compound & space group & case & theory & result \\
\hline
Mg2MnTi3O8 & P213 & - & DFT (r2SCAN) & atomic volume 11 A^3/atom \\
Cl1 Cs1 F2 & R-3m & - & DFT (r2SCAN) & G-modulus 11 GPa; modulus of elasticity 28 GPa \\
O3 Tc1 Zn1 & Pca21 & - & DFT (r2SCAN) & max. atomic moment 1.59 μB; saturation magnetization 0.00 T; FM stabilisation energy against the most favourable competing order -151 meV per magnetic atom \\
Cr1 Cu1 O2 & P63/mmc & temperature: 300 & Boltzmann equation in r2SCAN+U & mean fractional linewidth ⟨Γ/ω⟩ at room temperature from the r2SCAN+U phonon Boltzmann equation 0.73 %; coherence fraction κ_C/κ_L at room temperature (r2SCAN+U, BTE) 0.34 % \\